Crystal & Space group & Case & Functional & Volume per atom [Å³ per atom] \\
\hline
ordered Cd$_{0.5}$Zn$_{0.5}$S & P3m1, no. 156 & uniaxial strain ∥ [1-100]: -2.4% & PET-OMat-S (machine-learned potential) & 23 \\
Pb$_{7}$S$_{4}$Se$_{3}$ & R-3m, no. 166 & uniaxial strain ∥ [0001]: +0.75% & GGA-PBE & 28 \\